HSE12s+SOC predicts that In7GaSe8 [Cm] has a calculated band gap of 1.20 eV.
r2SCAN predicts that ordered Mo0.5W0.5O3 [P4mm] (remark: doubtful) has a hole mass (harmonic mean over directions) of 1.599 m_e.